According to DFT-r2SCAN, hexagonal InS<sub>2</sub>Ta (P6<sub>3</sub>/mmc) has a solar-weighted absorptance of a planar surface of 52 % and a daylight transmittance at a film thickness of 200 nm of 0.0 %.

At the DFT-r2SCAN level, orthorhombic AuF<sub>2</sub>LaO (Pnma) shows a theoretical density of 6.57 g/cm^3, a decomposition energy (negative if stable) of 274 meV atom⁻¹ and an atomization energy per atom of 5.22 eV/atom.